DFT results

| Formula | Symmetry | System | Method | Remark | Result | experimental value |
|---|---|---|---|---|---|---|
| Ir | R-3m | (11-20) surface, 10.8 Å film | HISS | - | vacuum work function 4.90 eV | Ir (phase not stated): work function = 5.4 eV (zero-temperature intercept of linear fit in T) |
| (001)-oriented AlCu2Co2 surface | I4/mmm, #139 | film thickness 14.2 Å | r²SCAN | doubtful: it includes the strain energy of another functional's geometry | surface energy per unit area 1.83 J m-2 | - |